Calculated properties

crystal	space group	case	functional	remark	ΔE$_{sub}$ [eV]
Rb2MnSe2	Ibam	K substituting for Rb, 1 in 12	BEEF-vdW	not the ground state; doubtful: it includes the strain energy of another functional's geometry	0.02
CdGe$_2$O$_5$	P$\bar{1}$, triclinic	Bi on the Cd site, 1 out of 4	mBEEF	doubtful: it includes the strain energy of another functional's geometry	2.02
ZrTi3Ru2	P4/mmm	W substituting for Ti (13-fold site), 1 in 12	PET-MAD-S 1.6 (machine-learned potential)	-	1.21
LaSe$_2$	C2/m, monoclinic	S on the Se site (next to 4 La and 1 Se), 1 out of 16	PBEsol	-	-0.32
Rb$_2$PdO$_2$	Cmc2$_1$, orthorhombic	Cs on the Rb site (4-fold site), 1 out of 12	r2SCAN	-	0.24
GaAl$_5$Sb$_6$	R3, rhombohedral	Cd on the Ga site, 1 out of 4	r²SCAN+D3(BJ)-ATM	doubtful	0.77
Pd5InGe	P4/mmm	Zn substituting for Pd (12-fold site), 1 in 20	HSE06	-	-0.13
AgNO$_3$	P2$_1$2$_1$2, orthorhombic	Na on the Ag site, 1 out of 8	HSE06	doubtful: it includes the strain energy of another functional's geometry	-3.32
Li2SnGeS4	Cm	Ga substituting for Ge, 1 in 4	r2SCAN	-	-0.07
LiInSe2	I41/amd	Sb substituting for Se, 1 in 16	PBEsol	-	2.02
NbAs	I41md	Pt substituting for As, 1 in 18	PBEsol	doubtful	2.63
Y$_5$As$_3$	P$\bar{3}$1m, trigonal	Si on the As site, 1 out of 18	r2SCAN	-	1.20
CaTi$_2$O$_4$	Cmcm, orthorhombic	Y on the Ca site, 1 out of 6	vdW-DF-C09	doubtful: it includes the strain energy of another functional's geometry	0.14
BaW$_4$O$_{12}$	Im$\bar{3}$m, cubic	Sn on the W site, 1 out of 8	HSE06	doubtful: it includes the strain energy of another functional's geometry	2.14
SrMg$_2$Au	Cmcm, orthorhombic	La on the Sr site, 1 out of 8	PBEsol	-	-0.08
InGaSe$_3$	P2$_1$/m, monoclinic	Cd on the In site, 1 out of 8	SevenNet-0 (machine-learned potential)	doubtful: it includes the strain energy of another functional's geometry	0.39